Simulation summary

HSE06 gives the Ga(2p3/2) photoemission peak of InGa₃O₆ (P-1) an electron binding energy with the valence band edge Ev taken as zero of 1111.83 eV. HSE06+SOC predicts that 2H-MoSe2 (P63/mmc) has a relaxation-time-normalized electrical conductivity of the undoped crystal parallel to the a axis at 900 K of 0.0017 ×10¹⁸ per Ω m s and an intrinsic σ/τ along c at 900 K of 0.0014 ×10¹⁸ per Ω m s. r2SCAN+SOC predicts that hole-type charge carriers in RuSi₂ (Cmce) (remark: The undoped crystal's own electrons and holes change the coefficient by 10 μV/K or more up to 10¹⁸ per cm³ at 900 K, and the second set's often at heavier doping and lower temperature too. Those values hang on the gap, and on giving electrons and holes the same relaxation time. HSE06 gives these bands a gap of 1.13 eV) has a S (900 K, doping 1e+18 cm⁻³) of 406 μV K⁻¹, a S (900 K, doping 1e+19 cm⁻³) of 291 μV K⁻¹, a S (900 K, doping 1e+20 cm⁻³) of 173 μV K⁻¹ and a S (900 K, doping 1e+21 cm⁻³) of 105 μV K⁻¹. HSE06+SOC gives InSiTe₃ (C2/m) a ni at 600 K of 9.5e+15 per cm³ and a ni at 900 K of 4.6e+17 per cm³. r2SCAN predicts that NdRh₃B (Pm-3m) has a phonon cutoff frequency of 602 cm-1, an average phonon frequency of 216 cm-1, an equivalent Debye temperature for the first phonon frequency moment of 414 K, a largest frequency gap in the phonon band structure of 223 cm-1, a zero-point energy correction of 40.1 meV atom⁻¹ and a specific heat capacity at constant volume cV (T = 298 K) of 0.239 J/g·K. r2SCAN+SOC gives hole-type charge carriers in C₃H₅LiO₂ (P2₁/c) (remark: The holes are so heavy that they may hop rather than move in bands, which the calculation assumes) a S (900 K, doping 1e+18 cm⁻³) of 913 μV K⁻¹, a S (900 K, doping 1e+19 cm⁻³) of 715 μV K⁻¹, a S (900 K, doping 1e+20 cm⁻³) of 516 μV K⁻¹ and a S (900 K, doping 1e+21 cm⁻³) of 318 μV K⁻¹. r2SCAN gives Cu₂SiSe₂S (Cmc2₁) an RMS atomic displacement (Se, a axis, 298 K) of 0.088 Å, a √⟨u_b²⟩ of Se at 298 K of 0.097 Å, a r.m.s. amplitude of thermal vibration of Se along the c-axis at T = 298 K of 0.096 Å, an RMS atomic displacement (S, a axis, 298 K) of 0.099 Å, a √⟨u_b²⟩ of S at 298 K of 0.085 Å and a r.m.s. amplitude of thermal vibration of S along the c-axis at T = 298 K of 0.084 Å. r2SCAN gives TeO₂ (C2) a maximum longitudinal piezoelectric coefficient e33* of 2.68 C m⁻², a max. longitudinal piezo coefficient d of 82.5 pC/N, a highest shear-mode piezoelectric charge coefficient of 202 pC/N, a hydrostatic d coefficient magnitude of 38.0 pC/N, a largest longitudinal piezoelectric voltage constant of 314 mV m/N and a largest squared thickness coupling factor of 50.4 %. r2SCAN+U gives Mg₂NiO₃ (P-3m1) a phonon cutoff frequency of 696 cm-1, a highest LO phonon frequency at Γ of 680 cm-1, an average phonon frequency of 376 cm-1, an equivalent Debye temperature for the first phonon frequency moment of 722 K, a largest frequency gap in the phonon band structure of 0 cm-1 and a zero-point energy correction of 70.0 meV atom⁻¹. HSE06+SOC gives electrons in Sr4P2Te (Fd-3m) a S (900 K, doping 1e+18 cm⁻³) of -537 μV K⁻¹, a S (900 K, doping 1e+19 cm⁻³) of -341 μV K⁻¹, a S (900 K, doping 1e+20 cm⁻³) of -162 μV K⁻¹ and a S (900 K, doping 1e+21 cm⁻³) of -36 μV K⁻¹. r2SCAN+rVV10 gives β-SeO2 (Pmc21) an average linear thermal expansion coefficient at 100 K of 21.0 ×10⁻⁶ K⁻¹, an average linear thermal expansion coefficient at 200 K of 27.0 ×10⁻⁶ K⁻¹ and an average linear thermal expansion coefficient at 300 K of 29.0 ×10⁻⁶ K⁻¹. r2SCAN+rVV10 predicts that Tl₆HgBr₈ (R-3) (remark: without LO-TO splitting) has a maximum zone-center phonon frequency (no LO-TO splitting) of 132 cm-1. r2SCAN+SOC predicts that n-type conduction in BaTaS₃ (P6₃/mmc) (remark: The undoped crystal's own electrons and holes change the coefficient by 10 μV/K or more up to 10²¹ per cm³ at 300 K, up to 10²¹ at 600 K and up to 10²¹ at 900 K, and the second set's often at heavier doping and lower temperature too. Those values, of which some even have their sign reversed, hang on the overlap, and on giving electrons and holes the same relaxation time. r2SCAN can close a real gap) has a S (300 K, doping 1e+18 cm⁻³) of 0 μV K⁻¹, a S (300 K, doping 1e+19 cm⁻³) of 0 μV K⁻¹, a S (300 K, doping 1e+20 cm⁻³) of 1 μV K⁻¹ and a S (300 K, doping 1e+21 cm⁻³) of 12 μV K⁻¹. r2SCAN predicts that Cu₃NbSe₂S₂ (Cmm2) has a phonon cutoff frequency of 432 cm-1, a highest LO phonon frequency at Γ of 432 cm-1, an average phonon frequency of 186 cm-1, an equivalent Debye temperature for the first phonon frequency moment of 357 K, a largest frequency gap in the phonon band structure of 85 cm-1 and a zero-point energy correction of 34.6 meV atom⁻¹. r2SCAN predicts that Ni2Ga2Al (P-3m1) has a plasma frequency of 5.6 eV, an RMS Fermi speed of 0.80 ×10⁶ m/s, a density of states at the Fermi level for both spins of 0.25 per eV per atom, a λ of 0.17, an electron-phonon coupling parameter for transport of 0.17 and a phonon energy at 50% of the integrated transport EPC strength λtr of 22 meV. r2SCAN predicts that Ca₃Al₂O₆ (I4/mmm) has a highest polar longitudinal optical phonon frequency of 825 cm-1. HSE06+SOC gives n-type conduction in CuHg₂AlS₄ (I-4) a (S²σ/τ)_max at T = 300 K of 1.6 ×10¹⁰ W/(m K² s), a (S²σ/τ)_max at T = 600 K of 4.4 ×10¹⁰ W/(m K² s) and a (S²σ/τ)_max at T = 900 K of 7.8 ×10¹⁰ W/(m K² s). r2SCAN+U predicts that Ni2PdO4 (Cmmm) has a F_vib including zero-point energy at 50 K of 68 meV atom⁻¹, a F_vib including zero-point energy at 100 K of 67 meV atom⁻¹, a F_vib including zero-point energy at 200 K of 59 meV atom⁻¹, a F_vib including zero-point energy at 298 K of 45 meV atom⁻¹, a F_vib including zero-point energy at 600 K of -35 meV atom⁻¹ and a F_vib including zero-point energy at 1000 K of -197 meV atom⁻¹. r2SCAN gives Zr₆N₅ (C2/m) a temperature coefficient of resistivity at 300 K of 0.44 % per K, an electrical resistivity at 77 K of 3.6 μΩ·cm, a ρ_wire (8 nm, 300 K, best of three axes) of 54 μΩ·cm, a current-weighted MFP at 300 K of 4.2 nm, a transport relaxation time τtr (Drude model, 300 K) of 7.9 fs and a κe (Wiedemann–Franz, 300 K) of 17 W m-1 K-1. r2SCAN predicts that La2OS2 (Cmc21) has an RMS atomic displacement (La, a axis, 298 K) of 0.072 Å, a √⟨u_b²⟩ of La at 298 K of 0.088 Å, a r.m.s. amplitude of thermal vibration of La along the c-axis at T = 298 K of 0.087 Å, an RMS atomic displacement (O, a axis, 298 K) of 0.079 Å, a √⟨u_b²⟩ of O at 298 K of 0.103 Å and a r.m.s. amplitude of thermal vibration of O along the c-axis at T = 298 K of 0.111 Å. r2SCAN+U predicts that Bi2NiPtO6 (R3) has a spontaneous polarization Ps of 73.7 μC cm⁻², an upper bound on the polarization switching barrier of 58.9 meV atom⁻¹, an upper bound to the double-well depth of the polar distortion of -5.7 meV atom⁻¹, an intrinsic coercive field Ec (upper bound) of 33.0 MV/cm and an energy of the nonpolar reference structure relative to the polar phase of -5.7 meV atom⁻¹. r2SCAN+rVV10 predicts that 2H-MoTe2 (P63/mmc) has a r.m.s. amplitude of thermal vibration of Mo along the c-axis at T = 298 K of 0.072 Å, a root-mean-square displacement of molybdenum perpendicular to the c axis at 298 K of 0.078 Å, a r.m.s. amplitude of thermal vibration of Te along the c-axis at T = 298 K of 0.077 Å and a root-mean-square displacement of tellurium perpendicular to the c axis at 298 K of 0.083 Å. r2SCAN gives TeO₃ (P6₃22) (at 600 K) a lattice contribution to the thermal conductivity of 20 W m-1 K-1, an isotopically pure lattice thermal conductivity of 20 W m-1 K-1, a phonon thermal conductivity for a grain size of 100 nm of 12 W m-1 K-1, a phononic thermal diffusivity of 5.7 mm²/s, a heat capacity at constant volume (Cv) of 3.43 MJ/(m³ K) and a heat-capacity-weighted anharmonic linewidth (% of frequency) of 1.6. r2SCAN and HSE06 gives BaNp(PO₄)₂ (C2/c) a static εr of 13.4. HSE06+SOC gives holes in SrSi(AsO4)2 (C2/m) a S (900 K, doping 1e+18 cm⁻³) of 781 μV K⁻¹, a S (900 K, doping 1e+19 cm⁻³) of 582 μV K⁻¹, a S (900 K, doping 1e+20 cm⁻³) of 384 μV K⁻¹ and a S (900 K, doping 1e+21 cm⁻³) of 188 μV K⁻¹. r2SCAN predicts that In₃GaO₆ (Ia-3) has a mean linear CTE at 300 K of 7.5 ×10⁻⁶ K⁻¹, an average linear CTE (300–1000 K) of 8.8 ×10⁻⁶ K⁻¹, an αL (full QHA, 300 K) of 7.7 ×10⁻⁶ K⁻¹, a Grüneisen parameter γ at 300 K of 1.45, a thermal pressure coefficient at 300 K of 3.9 MPa/K and a ZPE-induced relative change in equilibrium volume of 0.71 % of volume. r2SCAN gives Ca₃Si₉B₃₆C (R3m) (remark: signs depend on the cell's orientation) a piezoelectric strain constant d15 of -0.1 pC/N, a piezoelectric strain constant d22 of 0.0 pC/N, a piezoelectric strain constant d31 of 0.0 pC/N and a piezoelectric strain constant d33 of 0.0 pC/N. r2SCAN predicts that BaAgSeF (P4/nmm) has a combined compliance S11 + S12 (0 K) of 14.3 1/TPa, a s13(0 K) of -9.53 1/TPa and a s33(0 K) of 29.2 1/TPa. r2SCAN gives Th₃N₄ (R-3m) (at 300 K) a frequency at which the normalised accumulated lattice thermal conductivity reaches 50% of 50 cm-1 and a frequency at which the normalised accumulated lattice thermal conductivity reaches 90% of 186 cm-1. r2SCAN predicts that Heusler Ru₂TiSn has an average phonon frequency of 195 cm-1, an equivalent Debye temperature for the first phonon frequency moment of 374 K, a largest frequency gap in the phonon band structure of 0 cm-1, a zero-point energy correction of 36.3 meV atom⁻¹ and a specific heat capacity at constant volume cV (T = 298 K) of 0.250 J/g·K. r2SCAN predicts that Y₄C₃ (I-43d) has an average volume per atom of 17.5 Å^3/atom. r2SCAN+U predicts that AlVO₃ (Pnma) (remark: without LO-TO splitting) has a maximum zone-center phonon frequency (no LO-TO splitting) of 761 cm-1.